DFT results

Crystal; Symmetry; Theory; Result; measured
triclinic SbI3Br2Cl6; P-1; the RPA on formation and cohesion (on r2SCAN's orbitals); "RPA cohesive energy 1.74 eV atom⁻¹; formation energy in the random phase approximation -0.44 eV atom⁻¹"; -
alpha-BeSO4; -; AFQMC on cohesion (with the RPA's size correction); "AFQMC cohesive energy 4.92 eV atom⁻¹; ratio of the correlation contribution to the total cohesive energy 38.8 %"; -
Zr2Mn3Ni; R-3m; r2SCAN; net magnetic moment μ 1.23 μB per atom; -
orthorhombic SnPbS2 (112) surface; Pmc21; r2SCAN+rVV10; surface energy γ 0.46 J/m2; -
Mn5Co6Ge; P-3m1; r2SCAN; "density 8.45 g/cc; signed distance to the hull of all other phases (positive above) 46 meV/atom; cohesive energy 4.20 eV atom⁻¹; density of states at the Fermi energy 0.56 per eV per atom"; -
P2-type CoNaO2; -; the RPA on the volume (on PBEsol's orbitals); RPA atomic volume 9.62 Å³/atom; -
orthorhombic MgBaF4; Cmc21; r2SCAN; "density 4.54 g/cc; signed distance to the hull of all other phases (positive above) 4 meV/atom; cohesive energy 5.23 eV atom⁻¹"; density = 4.539 g/cm³ (orthorhombic, 293 K, X-ray density)
orthorhombic YPrO3; Pnma; r2SCAN+U; "shear elastic modulus 66 GPa; modulus of elasticity 172 GPa"; -